DFT results

Q: What does PET-OMat-S (machine-learned potential) give for neutral Cu_Pt in Al4CuPtIr2 (Pm, monoclinic) (32-atom cell, from the pure elements)?
A: The defect formation energy is 1.1 eV.

Q: What does DFT-LDA give for neutral V_P (next to 1 Ga and 3 In) in AlGaIn2P4 (R3m, rhombohedral) (32-atom cell, from the pure elements) (remark: doubtful: it includes the strain energy of another functional's geometry)?
A: The defect formation energy is 2.6 eV.

Task: estimate the DFT (PBEsol) result for neutral Al_In in AlInCdO4 (R3m, rhombohedral) (28-atom cell, from the pure elements).
Answer: defect formation energy -2.8 eV

Q: What does SevenNet-l3i5 (machine-learned potential) give for a neutral Cd vacancy in CdO (Fm-3m) (32-atom cell, O-rich)?
A: The defect formation energy is 0.9 eV.

Q: What does r2SCAN meta-GGA give for neutral As_i in GaAs (R-3m, rhombohedral) (28-atom cell, As-rich)?
A: The defect formation energy is 3.0 eV.

Task: estimate the DFT-LDA result for neutral V_N (site 1 of 3) in ordered Sc0.6In0.4N (C2/m, monoclinic) (30-atom cell, from the pure elements) (remark: doubtful: it includes the strain energy of another functional's geometry).
Answer: defect formation energy 3.3 eV

Q: What does SevenNet-0 (machine-learned potential) give for neutral V_O (site 3 of 3) in IrRu3O8 (C2/m, monoclinic) (24-atom cell, from the pure elements)?
A: The defect formation energy is 3.5 eV.

Q: What does TPSS give for a neutral Pt vacancy in NiAs-type PtSn (P63/mmc) (32-atom cell, Sn-rich) (remark: doubtful: it includes the strain energy of another functional's geometry)?
A: The defect formation energy is 0.2 eV.

Q: What does SevenNet-l3i5 (machine-learned potential) give for neutral V_Ca in Co2CaP2 (I4/mmm, tetragonal) (25-atom cell, from the pure elements)?
A: The defect formation energy is 2.7 eV.

Q: What does DFT-LDA give for neutral V_Al in AlGa2As2Sb (Imm2, orthorhombic) (30-atom cell, from the pure elements)?
A: The defect formation energy is 2.5 eV.

Q: What does DFT (PBEsol) give for a neutral Ni vacancy in NiTi2 (Fm-3m) (24-atom cell, Ni-rich)?
A: The defect formation energy is 1.9 eV.

Q: What does PBEsol+D3(BJ) give for neutral H_i in ordered SrIn0.5Al3.5 (C2, monoclinic) (30-atom cell, from the pure elements) (remark: doubtful: it includes the strain energy of another functional's geometry)?
A: The defect formation energy is 0.2 eV.